formula  space group  system  method  remark  result
ferroelectric orthorhombic hafnium dioxide  -  oxygen-titanium pair (O_i–Ti_Hf), minimum-energy configuration at every charge state  HSE06 hybrid DFT  it may have changed its form; not checked against measurements  transition level above the valence band top at +2% biaxial strain in the (001) plane (0/-2) 2.401 eV
low quartz (silicon(IV) oxide)  -  copper in an interstitial position (Cu_i), minimum-energy configuration at every charge state  HSE06 hybrid DFT  a doubtful state; it may have changed its form; not checked against measurements  transition level above the valence band top at +2% biaxial strain in the (001) plane (+1/-1) 5.530 eV
4H-carborundum  P63mc  vacancy-nitrogen pair (VC–NC), minimum-energy configuration at every charge state  HSE06 hybrid DFT  a charge isn't stable at this strain; not checked against measurements  transition level above the valence band top at +2% biaxial strain in the (001) plane (0/-1) 1.959 eV